Task: estimate the r²SCAN result for a (110)-oriented Cs2CuBi surface (Cmcm).
Answer: surface energy per unit area 0.24 J/m^2

Task: estimate the r²SCAN+rVV10 result for the (201) surface of Lu2CdSe4 (Pnma).
Answer: surface energy per unit area 0.77 J/m^2